formula  symmetry  theory  result
SrAl$_2$Te$_4$  P4/nbm  r2SCAN+rVV10  mean on-site force constant Φ$_{ii}$ of Sr 43 N/m; mean on-site force constant Φ$_{ii}$ of Al 135 N/m; mean on-site force constant Φ$_{ii}$ of Te 100 N/m
Ba$_3$Ag$_2$S$_4$  C2/m  r2SCAN+rVV10  mean on-site force constant Φ$_{ii}$ of Ag 42 N/m; mean on-site force constant Φ$_{ii}$ of Ba 76 N/m; mean on-site force constant Φ$_{ii}$ of S 76 N/m